Calculated properties

Q: What does r2SCAN give for CsScO2 (Pna21)?
A: The density is 4.14 g/cm³, the energy above competing phases is -20 meV/atom and the cohesive energy is 5.52 eV/atom.

Task: estimate the r2SCAN result for NaGe2SiP3 (Pmc21).
Answer: density 3.11 g/cm³, energy above competing phases -20 meV/atom and cohesive energy 3.67 eV/atom

Q: What does r2SCAN give for copper indium zirconium sulfide (CuInZrS$_3$) (Pnma)?
A: The density is 4.59 g/cm³, the energy above competing phases is 43 meV/atom and the cohesive energy is 4.57 eV/atom.

Q: What does r2SCAN give for Rb$_3$BO$_3$ (P2$_1$/c)?
A: The density is 3.89 g/cm³, the energy above competing phases is -98 meV/atom and the cohesive energy is 4.47 eV/atom.

Task: estimate the HSE06 result for calcium lanthanum oxide (Ca$_9$La$_2$O$_{12}$) (P$\bar{3}$m1).
Answer: density 3.92 g/cm³ and energy above competing phases 111 meV/atom

Q: What does r2SCAN+U give for sodium lanthanum cobalt oxide (NaLaCo$_2$O$_5$) (P2$_1$2$_1$2$_1$)?
A: The density is 5.25 g/cm³ and the energy above competing phases is 102 meV/atom.

Task: estimate the LDA result for YPd4HgCd (Cmmm).
Answer: density 11.85 g/cm³, energy above competing phases 29 meV/atom and states at Fermi level 0.18 per eV per atom

Task: estimate the r2SCAN result for tin niobium oxide (Sn$_7$Nb$_4$O$_{24}$) (C2/m).
Answer: density 6.12 g/cm³ and cohesive energy 5.57 eV/atom

Q: What does r2SCAN+U+rVV10 give for Mn(H2PO3)(H2PO2) (Cc)?
A: The density is 2.56 g/cm³ and the energy above competing phases is 26 meV/atom.

Q: What does r2SCAN give for gallium rhenium nitride (GaRe$_3$N$_6$) (P6$_3$22)?
A: The density is 10.94 g/cm³ and the cohesive energy is 5.58 eV/atom.

Q: What does r2SCAN give for CrZr$_{31}$O$_{15}$N$_{33}$ (P1)?
A: The density is 5.72 g/cm³.

Task: estimate the r2SCAN+rVV10 result for rubidium potassium tin oxide (RbKSn$_2$O$_3$) (P2$_1$3).
Answer: density 4.53 g/cm³, energy above competing phases 4 meV/atom and cohesive energy 4.08 eV/atom

Task: estimate the r2SCAN result for Sr$_3$LaZr$_4$AsO$_{11}$ (P2$_1$).
Answer: density 5.53 g/cm³, energy above competing phases 58 meV/atom and cohesive energy 6.68 eV/atom

Q: What does r2SCAN give for CoTiTa3O10 (P42nm)?
A: The density is 7.90 g/cm³, the energy above competing phases is 51 meV/atom and the cohesive energy is 6.98 eV/atom.

Q: What does r2SCAN+rVV10 give for GeSi$_3$ (P$\bar{3}$m1)?
A: The density is 3.15 g/cm³, the energy above competing phases is 8 meV/atom and the cohesive energy is 4.62 eV/atom.

Task: estimate the r2SCAN result for the Zn-Al compound ZnAl (R$\bar{3}$m).
Answer: density 5.04 g/cm³, energy above competing phases 33 meV/atom, cohesive energy 2.50 eV/atom and states at Fermi level 0.32 per eV per atom

Q: What does r2SCAN+rVV10 give for CdSiTe3 (C2/m) (no spin)?
A: The density is 5.21 g/cm³ and the cohesive energy is 2.93 eV/atom.

Task: estimate the r2SCAN result for orthorhombic Pd₂CuB (Cmcm, No. 63).
Answer: density 9.76 g/cm³, energy above competing phases 65 meV/atom, cohesive energy 4.71 eV/atom and states at Fermi level 0.28 per eV per atom

Task: estimate the r2SCAN+rVV10 result for Mg$_2$Tc(BF$_4$)$_6$ (R$\bar{3}$).
Answer: density 2.89 g/cm³, energy above competing phases 32 meV/atom and cohesive energy 5.19 eV/atom

Q: What does PBEsol give for lithium thorium nitride (LiTh$_2$N$_3$) (Immm)?
A: The density is 10.05 g/cm³, the energy above competing phases is 55 meV/atom and the states at Fermi level is 0.10 per eV per atom.

Q: What does vdW-DF3-opt2 give for lead titanium oxide (Pb$_2$TiO$_4$) (P4$_2$/mbc)?
A: The density is 7.67 g/cm³ and the energy above competing phases is 39 meV/atom.

Q: What does r2SCAN+rVV10 give for Mg3In7Te8 (R-3m)?
A: The density is 5.67 g/cm³, the energy above competing phases is 90 meV/atom, the cohesive energy is 2.94 eV/atom and the states at Fermi level is 0.27 per eV per atom.

Q: What does r2SCAN+rVV10 give for CsNaAl$_2$Te$_2$S$_2$ (P$\bar{1}$)?
A: The density is 3.48 g/cm³ and the cohesive energy is 3.73 eV/atom.

Task: estimate the r2SCAN result for calcium scandium aluminum oxide (CaSc$_4$Al$_6$O$_{16}$) (C2/m).
Answer: density 3.39 g/cm³, energy above competing phases 41 meV/atom and cohesive energy 6.63 eV/atom

Task: estimate the r2SCAN result for the Ti-Mo-Ga compound TiMoGa$_6$ (Cmmm).
Answer: density 7.74 g/cm³, energy above competing phases 22 meV/atom, cohesive energy 3.69 eV/atom and states at Fermi level 0.25 per eV per atom

Q: What does r2SCAN give for the Ni-Ga-Sn compound NiGaSn (Cmce)?
A: The density is 8.12 g/cm³, the energy above competing phases is 132 meV/atom, the cohesive energy is 3.74 eV/atom and the states at Fermi level is 0.31 per eV per atom.

Experiment gives RuSi (P213) a density of 8.3 g/cm³ (cubic, T^4).
Q: What does r2SCAN give for FeSi-type RuSi (P2$_1$3)?
A: The density is 8.24 g/cm³, the energy above competing phases is -77 meV/atom and the cohesive energy is 6.14 eV/atom.

Q: What does r2SCAN+rVV10 give for K2AgSb (Cmcm)?
A: The density is 3.83 g/cm³, the energy above competing phases is -25 meV/atom and the cohesive energy is 2.43 eV/atom.

Task: estimate the r2SCAN result for tungsten boride (W$_2$B$_3$) (P$\bar{3}$m1).
Answer: density 12.95 g/cm³, energy above competing phases 67 meV/atom, cohesive energy 7.21 eV/atom and states at Fermi level 0.25 per eV per atom

Q: What does r2SCAN give for RuPt (R-3m)?
A: The density is 17.03 g/cm³, the energy above competing phases is 30 meV/atom, the cohesive energy is 6.00 eV/atom and the states at Fermi level is 1.28 per eV per atom.

When PbDyCuSe3 (orthorhombic) is measured, the density is 7.734 g/cm³ (calculated from X-ray cell).
Task: estimate the r2SCAN result for PbDyCuSe3 (Pnma).
Answer: density 7.65 g/cm³ and energy above competing phases -10 meV/atom

In the lab, BeSe (F-43m) shows a cohesive energy of 725 kJ/mol (heats of formation). In the lab, BeSe (sphalerite, F-43m) shows a density of 4.315 g/cm³.
Task: estimate the r2SCAN+rVV10 result for wurtzite BeSe.
Answer: density 4.25 g/cm³, energy above competing phases 8 meV/atom and cohesive energy 4.23 eV/atom